First-principles data

When the reaction O-H* + SnI4 → O-SnI3* + HI (first ligand exchange) on hydroxylated In2O3 (bixbyite) (111), 3.4 bridging OH/nm^2 (surface supercell of 1.78 nm²) is calculated with RPBE//r²SCAN+rVV10 (remark: r2SCAN+rVV10 missed its lab check on barriers; a lower path may exist; the saddle may be that of another motion), the activation barrier (from the adsorbed state) is 1.24 eV, the transition-state energy (relative to the separated reactants) is 1.61 eV, the reverse barrier (largest rise from a minimum to a saddle) is 0.14 eV and the overall barrier (largest rise from any state to a later one, desorption included) is 1.61 eV. When the etch step Cl2(g) → Cl (on 1 Ge) + Cl (on 1 O) (Cl2 breaking its Cl-Cl bond) on bare rutile GeO2(110) (1.07 nm² cell) is calculated with r²SCAN+rVV10 (remark: not checked against measurements; sensitive to the slab's thickness), the activation barrier (from the adsorbed state) is 0.75 eV, the transition-state energy (relative to the separated reactants) is 0.15 eV, the reverse barrier is 0.89 eV and the overall barrier (largest rise from any state to a later one) is 0.75 eV. We ran r²SCAN+rVV10 on the reaction Ga(CH3)3(g) → Ga(CH3)2* + CH3* (dissociative adsorption; Ga(CH3)2 goes to the P atom and CH3 to the In atom) at two top atoms that face each other across a trough (bare In and bare P) on bare InP(110) (simulation cell of area 1.47 nm²) (remark: this method missed its lab check on barriers) and found that its activation barrier (from the adsorbed state) is 0.08 eV, its transition-state energy (relative to the separated reactants) is -1.16 eV, its reverse barrier is 0.02 eV and its overall barrier (largest rise from any state to a later one) is 0.08 eV. We ran ωB97M-V//r²SCAN+rVV10 on the reaction O-SbCl2* + H → O-SbCl* + HCl (ligand's removal by a hydrogen atom; following O-H* + SbCl3 → O-SbCl2* + HCl; the grafted Sb is bonded to one O of the surface) on low-cristobalite SiO2(101) with 4.9 single silanol groups per square nanometre (surface supercell of 1.63 nm²) (remark: not checked against measurements) and found that its activation barrier (from the adsorbed state) is 0.25 eV, its transition-state energy (relative to the separated reactants) is 0.29 eV, its reverse barrier (from the adsorbed products) is 1.41 eV and its overall barrier (largest rise from any state to a later one, desorption included) is 0.36 eV. We ran HSE06-D3(BJ)//r²SCAN+rVV10 on the reaction NH2* + H* → NH3(g) (recombinative desorption) at two neighbouring top atoms (Ga-NH2 and Ga-H) on otherwise H-covered GaN(0001), with one Mg atom in the nearest like top site that isn't bonded to the site (H on three top atoms in four, 1.05 nm² cell) (remark: r2SCAN+rVV10 missed its lab check on barriers; its electronic state is in doubt; the surface rearranged as it relaxed) and found that its activation barrier (largest rise from a minimum to a saddle) is 0.24 eV and its reverse barrier (largest rise from a minimum to a saddle) is 1.95 eV. When the reaction N-H* + Sb(OEt)3 → N-Sb(OEt)2* + EtOH (first ligand exchange) on β-Si3N4(0001) with 6.0 NH2 and 6.0 NH per nm² (1.50 nm² cell) is calculated with ωB97M-V//r²SCAN+rVV10 with a CCSD(T) cluster correction (remark: r2SCAN+rVV10 missed its lab check on barriers), the activation barrier (from the adsorbed state) is 0.96 eV, the transition-state energy (relative to the separated reactants) is -0.09 eV, the reverse barrier (from the adsorbed products) is 0.87 eV and the overall barrier (largest rise from any state to a later one, desorption included) is 0.96 eV. We ran rev-vdW-DF2//r²SCAN+rVV10 on the reaction AsH3(g) → AsH2* + H* (dissociative adsorption; AsH2 goes to the Ga atom and H to the N atom) at two top atoms that face each other across a trough (bare Ga and bare N) on clean GaN(10-10) (1.32 nm² cell) (remark: r2SCAN+rVV10 missed its lab check on barriers) and found that its activation barrier (from the adsorbed state) is 0.23 eV, its transition-state energy (relative to the separated reactants) is -0.50 eV and its reverse barrier is 1.33 eV. We ran RPBE//r²SCAN+rVV10 on the etch step (*Ge)3Ge• + BCl3(g) → (*Ge)3GeCl + BCl2(g) (the dangling bond taking Cl from BCl3) on (111) surface of germanium with every outermost atom terminated by a single hydrogen atom (in-plane cell area of 1.25 nm²) (remark: r2SCAN+rVV10 missed its lab check on barriers; a lower path may exist; a state is metallic, and so sensitive to the k-mesh; no saddle was found; semilocal DFT tends to lower or remove radicals' barriers) and found that its activation barrier (from the adsorbed state) is 1.29 eV and its overall barrier (largest rise from any state to a later one, desorption included) is 1.52 eV. We ran RPBE//r²SCAN+rVV10 on the ligand transfer F* + GaCl3 → Cl* + GaFCl2, which hands Cl to a top Al atom (originally bonded to 2 O and 2 F) on amorphous Al2O3 with 7.2 F per nm² (1.11 nm² cell) (remark: r2SCAN+rVV10 missed its lab check on barriers; a higher saddle may lie on the way; a lower path may exist; one patch of a glass that a learned potential made; the surface is metastable, as it has a lower form) and found that its activation barrier (from the adsorbed state) is 1.00 eV, its transition-state energy (relative to the separated reactants) is 0.59 eV, its reverse barrier (from the adsorbed products) is 0.03 eV and its overall barrier (largest rise from any state to a later one, desorption included) is 1.02 eV. We ran rev-vdW-DF2//r²SCAN+rVV10 on the reaction TiCl4 → TiCl3* + Cl* (dissociative adsorption) on uncovered Pt(111) surface (surface supercell of 1.07 nm²) (remark: r2SCAN+rVV10 missed its lab check on barriers; its electronic state is in doubt) and found that its activation barrier (from the adsorbed state) is 0.28 eV, its transition-state energy (relative to the separated reactants) is -1.10 eV, its reverse barrier is 0.21 eV and its overall barrier (largest rise from any state to a later one) is 0.28 eV. When the etch step (*Ge)(*Si)(*SiH)Ge(OH) + H2O(g) + H2O(g) → (*Si)(*SiH)Ge(OH)2 + *GeH + H2O(g) (H2O breaking the Ge-Ge back bond, with a second H2O as the proton's relay) on (2×1)-reconstructed Si0.5Ge0.5(100) surface with each dimer atom terminated by one hydrogen atom (at the reacting Ge, whose initial neighbours O, Si, Si and Ge sit at 1.81, 2.40, 2.47 and 2.45 Å, with cleavage of the 2.45 Å bond, lateral cell area 1.22 nm²) is calculated with HSE06-D3(BJ)//r²SCAN+rVV10 (remark: r2SCAN+rVV10 missed its lab check on barriers; one random arrangement of the alloy), the activation barrier (from the adsorbed state) is 2.21 eV, the transition-state energy (relative to the separated reactants) is 1.30 eV and the reverse barrier (from the adsorbed products) is 1.07 eV. We ran HSE06-D3(BJ)//r²SCAN+rVV10 on the reaction O-H* + Ta(NMe2)5 → O-Ta(NMe2)4* + HNMe2 (first ligand exchange) on hydroxylated hexagonal La2O3(0001), with 10.0 OH per nm² (1.20 nm² cell) (remark: r2SCAN+rVV10 missed its lab check on barriers) and found that its activation barrier (from the adsorbed state) is 0.25 eV, its transition-state energy (relative to the separated reactants) is -1.30 eV, its reverse barrier (from the adsorbed products) is 0.96 eV and its overall barrier (largest rise from any state to a later one, desorption included) is 0.25 eV. When the ligand transfer O* + Hacnac → O-H* + acnac* (acnac = 4-iminopent-2-en-2-olate), which hands acnac to a top Ti atom (originally bonded to 5 O) on uncovered (110) surface of TiO2 in the rutile structure (cell area 1.15 nm²) is calculated with rev-vdW-DF2//r²SCAN+rVV10 (remark: not checked against measurements; sensitive to the slab's thickness), the activation barrier (from the adsorbed state) is 0.60 eV, the transition-state energy (relative to the separated reactants) is -1.19 eV and the reverse barrier is 0.23 eV. We ran r²SCAN+rVV10 on the etch step Cl2(g) → Cl (on a further Si) + Cl (on a further Si and its neighbour Si), with the surface's Si-Si parted (the first reaction of Cl2 near the C-Si dimer bond of (*Si)2(*SiCl)CCl; C in place of the reacting Si atom) on silicon (100) surface in the 2×1 reconstruction with one chlorine atom at each end of every dimer (in-plane cell area of 1.18 nm²) (remark: this method missed its lab check on barriers; a higher saddle may lie on the way; a lower path may exist; another bond may react more easily) and found that its activation barrier (from the adsorbed state) is 0.49 eV, its transition-state energy (relative to the separated reactants) is 0.30 eV, its reverse barrier is 1.74 eV and its overall barrier (largest rise from any state to a later one) is 0.49 eV. We ran HSE06-D3(BJ)//r²SCAN+rVV10 on the etch step HBr(g) → Br (on 1 Zr) + H (on 1 O), with the surface's Zr-F and Zr-F formed, and O-Zr and Zr-F parted (HBr splitting its H-Br bond, starting over Zr and O) on m-ZrO2(-111) with a fluorinated surface holding 18.0 F atoms per nm² (in-plane cell area of 1.33 nm²) (remark: not checked against measurements; a higher saddle may lie on the way; a lower path may exist; the saddle covers only a later part of the step; the surface is metastable, as it has a lower form) and found that its activation barrier (from the adsorbed state) is 1.04 eV, its transition-state energy (relative to the separated reactants) is 0.63 eV and its overall barrier (largest rise from any state to a later one) is 1.04 eV. We ran rev-vdW-DF2//r²SCAN+rVV10 on the ligand transfer Cl* + Ga(CH3)3 → CH3* + GaCl(CH3)2, which hands CH3 to a top Ni atom (originally bonded to 5 Cl) on NiCl2(10-14) slab (cell area 1.44 nm²) (remark: r2SCAN+rVV10 missed its lab check on barriers; a higher saddle may lie on the way; a lower path may exist; the saddle may be that of another motion) and found that its activation barrier (from the adsorbed state) is 0.81 eV and its transition-state energy (relative to the separated reactants) is 0.14 eV. When the etch step Cl2(g) → Cl (on 1 As) + Cl (on 1 Ga) (Cl2 breaking its Cl-Cl bond) on adsorbate-free In0.5Ga0.5As(110) (in-plane cell area of 1.46 nm²) is calculated with rev-vdW-DF2//r²SCAN+rVV10 (remark: not checked against measurements; the alloy is an ordered stand-in), the activation barrier (from the start of the path) is 0.01 eV, the transition-state energy (relative to the separated reactants) is -0.76 eV and the reverse barrier is 1.92 eV. When the reaction O-H* + AlMe3 → O-AlMe2* + CH4 (first ligand exchange) on hydroxylated rutile-phase SnO2(110) bearing 4.7 terminal and 4.7 bridging OH groups per nm² (surface supercell of 1.29 nm²) is calculated with HSE06-D3(BJ)//r²SCAN+rVV10 (remark: r2SCAN+rVV10 missed its lab check on barriers; other bonds change too; sensitive to the slab's thickness), the activation barrier (from the adsorbed state) is 0.15 eV, the transition-state energy (relative to the separated reactants) is -1.26 eV, the reverse barrier (from the adsorbed products) is 1.94 eV and the overall barrier (largest rise from any state to a later one, desorption included) is 0.22 eV. We ran HSE06-D3(BJ)//r²SCAN+rVV10 on the reaction O-ZrCl3* + H2O → O-ZrCl2(OH)* + HCl (co-reactant's ligand exchange; following O-H* + ZrCl4 → O-ZrCl3* + HCl; the grafted Zr is bonded to one O and one OH of the surface) on amorphous HfO2 with 6.7 OH per nm² (1.19 nm² cell) (remark: r2SCAN+rVV10 missed its lab check on barriers; a higher saddle may lie on the way; one patch of a glass that a learned potential made; the barrier may be largely the molecule's release from another site; the saddle may be that of another motion) and found that its activation barrier (from the adsorbed state) is 1.13 eV, its transition-state energy (relative to the separated reactants) is 0.16 eV, its reverse barrier (from the adsorbed products) is 0.15 eV and its overall barrier (largest rise from any state to a later one, desorption included) is 1.42 eV. When the etch step *TiBr3 + *Br → TiBr4(g) (the Ti is an adatom, and takes Br from the terrace) on Ti(0001) with 3.4 Br per nm² on its terrace (1.19 nm² cell) is calculated with rev-vdW-DF2//r²SCAN+rVV10 (remark: not checked against measurements; its electronic state is in doubt; r2SCAN+rVV10's magnetism here may be an artefact; the saddle may be that of another motion), the activation barrier (from an intermediate) is 0.34 eV, the reverse barrier (from an intermediate) is 0.25 eV and the overall barrier (largest rise from any state to a later one, desorption included) is 6.05 eV. We ran r²SCAN+rVV10 on the ligand transfer Cl* + Al(CH3)3 → CH3* + AlCl(CH3)2, which hands CH3 to a top La atom (originally bonded to 8 Cl) on LaCl3(10-10) slab (cell area 1.96 nm²) (remark: this method missed its lab check on barriers; a lower path may exist) and found that its activation barrier (from the adsorbed state) is 1.44 eV, its transition-state energy (relative to the separated reactants) is 0.44 eV, its reverse barrier (from the adsorbed products) is 0.06 eV and its overall barrier (largest rise from any state to a later one, desorption included) is 2.00 eV. We ran r²SCAN+rVV10 on the etch step (*C)2Si(OH)2 + H2O(g) + H2O(g) → (*C)Si(OH)3 + *CH + H2O(g) (H2O breaking the Si-C back bond, with a second H2O as the proton's relay; once the site has reacted with 1 H2O) on H-terminated 4H-SiC(0001) (one H per surface Si atom) (in-plane cell area of 0.98 nm²) (remark: this method missed its lab check on barriers; a higher saddle may lie on the way; on the hexagonally stacked one of this polytype's two terraces) and found that its activation barrier (from the adsorbed state) is 2.74 eV, its transition-state energy (relative to the separated reactants) is 1.72 eV and its reverse barrier (from the adsorbed products) is 2.81 eV. We ran rev-vdW-DF2//r²SCAN+rVV10 on the ligand transfer F* + SiHCl(CH3)2 → H* + SiFCl(CH3)2, which hands H to a top Zr atom (originally bonded to 6 F) on (100) face of β-ZrF4 (cell area 1.54 nm²) (remark: r2SCAN+rVV10 missed its lab check on barriers; a lower path may exist) and found that its activation barrier (from the adsorbed state) is 0.89 eV, its transition-state energy (relative to the separated reactants) is 0.37 eV, its reverse barrier (from the adsorbed products) is 0.25 eV and its overall barrier (largest rise from any state to a later one, desorption included) is 1.58 eV. We ran HSE06-D3(BJ)//r²SCAN+rVV10 on the ligand transfer F* + GaCl3 → Cl* + GaFCl2, which hands Cl to a top In atom (originally bonded to 6 F) on InF3(01-12) slab (cell area 1.17 nm²) (remark: r2SCAN+rVV10 missed its lab check on barriers; a higher saddle may lie on the way) and found that its activation barrier (from the adsorbed state) is 0.85 eV, its transition-state energy (relative to the separated reactants) is -0.85 eV and its reverse barrier (from the adsorbed products) is 0.14 eV.